Simulation summary

PtCuAs (space group C2/m); r²SCAN; D_calc 11.47 g/cm³; formation energy with respect to competing phases 301 meV per atom; cohesive energy (E_coh) 4.23 eV atom⁻¹; D(E_F) 0.34 per eV per atom
Ti2VB3 (space group Cmcm); r²SCAN; D_calc 4.95 g/cm³; formation energy with respect to competing phases 24 meV per atom; cohesive energy (E_coh) 6.32 eV atom⁻¹; D(E_F) 0.51 per eV per atom
Pt7Hf6SnS28 (space group R-3); r²SCAN+rVV10; D_calc 6.42 g/cm³; formation energy with respect to competing phases 25 meV per atom; cohesive energy (E_coh) 5.12 eV atom⁻¹
Be2TeSe (space group P-4m2); r²SCAN; D_calc 4.69 g/cm³; formation energy with respect to competing phases 42 meV per atom; cohesive energy (E_coh) 3.76 eV atom⁻¹
YIr4Sn3Sb9 (space group P1); r²SCAN; D_calc 9.33 g/cm³; formation energy with respect to competing phases 54 meV per atom; cohesive energy (E_coh) 4.28 eV atom⁻¹
CuAlS2 (space group P-4m2); r²SCAN; D_calc 3.50 g/cm³; formation energy with respect to competing phases 13 meV per atom; cohesive energy (E_coh) 4.31 eV atom⁻¹; vs experimental value: CuAlS2 (chalcopyrite, I-42d): density = 3.47 g/cm³
LaMgPt (space group P-62m); r²SCAN; D_calc 8.43 g/cm³; formation energy with respect to competing phases -33 meV per atom; cohesive energy (E_coh) 4.73 eV atom⁻¹; D(E_F) 0.79 per eV per atom
NbBe2C2 (space group P-3m1); r²SCAN; D_calc 5.19 g/cm³; formation energy with respect to competing phases 66 meV per atom; cohesive energy (E_coh) 6.20 eV atom⁻¹; D(E_F) 0.21 per eV per atom
Ba5In2Se8 (space group Cmcm); r²SCAN+rVV10; D_calc 5.02 g/cm³; cohesive energy (E_coh) 4.31 eV atom⁻¹
Ti2O2N (space group C2/m); r²SCAN; D_calc 4.44 g/cm³; cohesive energy (E_coh) 6.71 eV atom⁻¹; D(E_F) 0.278 per eV per atom
WAs2Te2 (space group R3m); r²SCAN+rVV10; D_calc 7.61 g/cm³; cohesive energy (E_coh) 3.95 eV atom⁻¹
CoNi7B8 (space group Cmm2); r²SCAN; D_calc 7.35 g/cm³; formation energy with respect to competing phases 4 meV per atom; cohesive energy (E_coh) 5.68 eV atom⁻¹; D(E_F) 0.31 per eV per atom